- Sc-Ru-Pd compound Sc4Ru3Pd (Cmmm): PET-MAD-S 1.6 (machine-learned potential) volume 17 Å³ per atom
- hafnium nickel sulfide (HfNi4S4) (I-42m): PET-OMat-S (machine-learned potential) volume 17 Å³ per atom